First-principles data

formula & symmetry & system & method & remark & result \\
\hline
gallium arsenide (GaAs) & - & Pd substituting for Ga (Pd$_\text{Ga}$), charge -1 & HSE & rough, as its electronic state depends on the k-points; rough, as an atom is too loosely held to be harmonic; the force constants are rough & on-site force constant of Pd (softest direction) 4.4 eV/Å²; on-site force constant of Pd (intermediate direction) 11.3 eV/Å²; on-site force constant of Pd (stiffest direction) 12.2 eV/Å² \\
C & Fd$\bar{3}$m, no. 227 & Pd at a substitutional site (Pd$_\text{C}$), charge +2 & GGA-PBEsol & from a small supercell, whose images affect the defect strongly & on-site force constant of Pd (in any direction) 38.3 eV/Å² \\